compound, case, functional, remark, initial-state O 1s binding-energy shift (relative to its element's mean in the defect-free film) [eV], initial-state O 1s binding-energy shift (relative to the same atom without the defect) [eV]
amorphous phase of In-Ga-Zn-O with 3:2:1 cation stoichiometry, "O atom (bonded to 3 In and 1 Ga; 2.92 Å from the defect) at an O vacancy holding one H (charge +1; as H on metal; the missing O was bonded to 2 In and 1 Ga; nearest metals In at 1.9 Å, In at 2.1 Å, Ga at 2.7 Å, Ga at 3.1 Å and Ga at 3.4 Å)", r2SCAN, "not checked against measurements; a learned potential made the glass; without the cell's charged background, about 0.2 eV higher per unit of positive charge; with the core hole its sign may differ", 0.12, 0.09
amorphous In-Ga oxide (In:Ga = 1:1), "O atom (bonded to 2 In and 1 Ga; 3.08 Å from the defect) at an O vacancy (charge +2; the missing O was bonded to 3 In and 1 Ga; nearest metals In at 2.4 Å, In at 2.4 Å, Ga at 2.5 Å, In at 2.6 Å and Ga at 3.1 Å)", r2SCAN, "not checked against measurements; a learned potential made the glass; includes a lasting rearrangement of the glass; without the cell's charged background, about 0.2 eV higher per unit of positive charge; with the core hole its sign may differ", 0.47, 0.25
a-InZnO (In:Zn = 1:1), "O atom (bonded to 1 In and 3 Zn; to 1 In and 2 Zn without the defect; 3.17 Å from the defect) at an O vacancy (charge +2; the missing O was bonded to 1 In and 3 Zn; nearest metals In at 1.9 Å, Zn at 2.2 Å, Zn at 2.6 Å, Zn at 3.0 Å and Zn at 3.3 Å)", r2SCAN, "not checked against measurements; a learned potential made the glass; includes a lasting rearrangement of the glass; without the cell's charged background, about 0.2 eV higher per unit of positive charge; with the core hole its sign may differ", 0.44, 0.47
amorphous In-Ga oxide (In:Ga = 1:2), "O atom (bonded to 1 In and 2 Ga; 2.61 Å from the defect) at interstitial H (charge +1; as a hydroxyl; nearest metals Ga at 2.3 Å, In at 2.6 Å, In at 2.6 Å, Ga at 2.7 Å and Ga at 2.7 Å)", r2SCAN, "not checked against measurements; a learned potential made the glass; without the cell's charged background, about 0.2 eV higher per unit of positive charge; with the core hole its sign may differ", -0.02, 0.05
amorphous phase of In-Ga-Zn-O with 3:1:1 cation stoichiometry, "O atom (bonded to 2 In and 2 Ga; to 2 In and 1 Ga without the defect; 3.81 Å from the defect) at interstitial H (charge -1; as a hydroxyl; nearest metals In at 2.4 Å, In at 2.7 Å, In at 2.7 Å, In at 3.0 Å and Ga at 3.2 Å)", r2SCAN, "not checked against measurements; a learned potential made the glass; the structure isn't a minimum in HSE06; it may ionize in a larger cell; metals trap two of the electrons, and in HSE06 such forms are almost never as stable as charge +1; without the cell's charged background, about 0.2 eV higher per unit of positive charge; with the core hole its sign may differ", -0.16, 0.18
amorphous phase of In-Ga-Zn-O with 2:1:3 cation stoichiometry, "O atom (bonded to 2 In and 1 Zn; 3.75 Å from the defect) at an O vacancy holding one H (charge -1; as H on metal; the missing O was bonded to 2 In and 2 Zn; nearest metals Zn at 1.7 Å, In at 1.8 Å, Zn at 2.0 Å, In at 2.4 Å and In at 3.5 Å)", r2SCAN, "not checked against measurements; a learned potential made the glass; it may ionize in a larger cell; metals trap two of the electrons, and in HSE06 such forms are almost never as stable as charge +1; without the cell's charged background, about 0.2 eV higher per unit of positive charge; with the core hole its sign may differ", -0.25, -0.08
amorphous phase of In-Ga-Zn-O with 3:1:2 cation stoichiometry, "O atom (bonded to 4 In; 3.86 Å from the defect) at an O vacancy holding two H (charge 0; as two H on metals; the missing O was bonded to 1 In and 2 Zn; nearest metals Zn at 2.0 Å, In at 2.0 Å, Zn at 2.3 Å, In at 3.2 Å and Ga at 3.5 Å)", r2SCAN, not checked against measurements; a learned potential made the glass; with the core hole its sign may differ, -0.02, 0.01
amorphous InGaZnO4 (cooled at 270 K/ps), "O atom (bonded to 1 In and 2 Ga; 2.89 Å from the defect) at an O vacancy (charge +2; the missing O was bonded to 1 In and 2 Ga; nearest metals Ga at 2.0 Å, In at 2.1 Å, In at 2.8 Å, Ga at 3.0 Å and Ga at 3.1 Å)", r2SCAN, "not checked against measurements; a learned potential made the glass; without the cell's charged background, about 0.2 eV higher per unit of positive charge; with the core hole its sign may differ", 0.52, 0.34